Calculated properties

a C vacancy near the interface of SiO₂ on the polar faces of 4H-SiC (model 3) (3.2 Å into the 4H-SiC from interface 2, the C face, (000-1), of 4H-SiC against SiO2, at a site bonded to 4 Si) was studied in DFT-r2SCAN (remark: one site in one model; a nearby site is lower; a lower state of another sort isn't counted; includes a wider rearrangement of the stack; involves a charge that breaks a bond of the interface's own; the same calculation in HSE06 missed its lab check), where its effective correlation energy U for defect charge q = +1 equals 0.02 eV.

Within DFT-r2SCAN, In on Al's site near the interface of Al2O3 on As-terminated In0.5Ga0.5As(001) (0.2 Å into the amorphous Al2O3 from interface 1, the upper As-terminated (001) face of In0.5Ga0.5As against Al2O3, at a site bonded to 1 As + 4 O) (remark: one site in one model; includes a wider rearrangement of the stack; not converged with the cell's size; the same calculation in HSE06 missed its lab check) is found to have an effective correlation energy U for defect charge q = -1 of 0.22 eV.

N on O's site near the interface of amorphous Al2O3 on amorphous InGa3Zn2O8 (6.3 Å into the amorphous InGa3Zn2O8 from interface 1, at a site bonded to 1 Ga + 2 In + 1 Zn) was studied in DFT-r2SCAN (remark: one site in one model; not converged with the cell's size; the same calculation in HSE06 missed its lab check), where its effective correlation energy U for defect charge q = 0 equals 0.18 eV.

Within DFT-r2SCAN, interstitial H near the Al₂O₃/Ge(001) interface (0.3 Å into the Ge from interface 2, the lower (001) face of Ge against Al2O3, bonded to 1 O at charge +1, bonded to 1 O at charge -1) (remark: one site in one model; its rebonding leaves an atom further out short of a bond; the H stays a proton, with its electrons on the stack's own atoms; its depth differs with its charge; the same calculation in HSE06 missed its lab check) is found to have an effective correlation energy U for defect charge q = 0 of -3.45 eV.

Within DFT-HSE06, interstitial H near the interface of Si3N4 on the polar faces of GaN (1.0 Å into the amorphous Si3N4 from interface 1, the Ga face, (0001), of GaN against Si3N4, bonded to 1 N at charge +1, bonded to 1 Si at charge -1) (remark: one site in one model; the defect moves or rebonds away from this site; this method missed its lab check) is found to have an effective correlation energy U for defect charge q = 0 of -3.06 eV.

substitutional In on an Hf site near the amorphous HfO₂/amorphous In₃GaZn₂O₈ interface (1.2 Å into the amorphous HfO2 from interface 2, at a site bonded to 6 O) was studied in HISS (remark: one site in one model; involves a charge at which the stack's own anions bond to each other; the same calculation in HSE06 missed its lab check), where its effective correlation energy U for defect charge q = 0 equals -0.63 eV.

Within DFT-r2SCAN, a Si vacancy near the interface of SiO2 on Si0.5Ge0.5(001) strained to Si (0.9 Å into the Si0.5Ge0.5 from interface 1, at a site bonded to 1 Ge + 2 O + 1 Si) (remark: one site in one model; the defect moves or rebonds away from this site; not converged with the cell's size; the same calculation in HSE06 missed its lab check) is found to have an effective correlation energy U for defect charge q = -1 of 1.25 eV.

a Si vacancy near the SiO₂/relaxed Si₀.₇₅Ge₀.₂₅(001) interface (3.8 Å into the Si0.75Ge0.25 from interface 1, at a site bonded to 1 Ge + 3 Si) was studied in TASK (remark: one site in one model; includes a wider rearrangement of the stack; the carrier is trapped on other atoms nearby; its rebonding leaves an atom further out short of a bond; the defect moves or rebonds away from this site; not converged with the cell's size; the same calculation in HSE06 missed its lab check), where its effective correlation energy U for defect charge q = -1 equals 0.09 eV.

near-interface V_O, monoclinic ZrO₂(001) on amorphous SiO₂ (4.6 Å into the amorphous SiO2 from interface 2, at a site bonded to 2 Si) was studied in TASK (remark: one site in one model; not converged with the cell's size; the same calculation in HSE06 missed its lab check), where its effective correlation energy U for defect charge q = +1 equals -2.55 eV.

a Ga vacancy near the HfO₂/GaAs(110) interface (7.1 Å into the GaAs from interface 2, the lower (110) face of GaAs against HfO2, at a site bonded to 4 As) was studied in HISS (remark: one site in one model; the same calculation in HSE06 missed its lab check), where its effective correlation energy U for defect charge q = -2 equals 0.31 eV.

interstitial H near the orthorhombic Hf₀.₅Zr₀.₅O₂(100)/amorphous Al₂O₃ interface (6.4 Å into the orthorhombic Hf0.5Zr0.5O2 from interface 1, bonded to 1 O at charge +1, bonded to 1 Hf + 2 Zr at charge -1) was studied in DFT-HSE06 (remark: one site in one model; the H stays a proton, with its electrons on the stack's own atoms; this method missed its lab check), where its effective correlation energy U for defect charge q = 0 equals -2.53 eV.

a V_As defect in the vicinity of the interface between HfO₂ and the In-terminated (001) surface of InAs (5.0 Å into the InAs from interface 1, the upper cation-terminated (001) face of InAs against HfO2, at a site bonded to 4 In) was studied in HISS (remark: one site in one model; the defect moves or rebonds away from this site; not converged with the cell's size; the same calculation in HSE06 missed its lab check), where its effective correlation energy U for defect charge q = -2 equals -0.21 eV.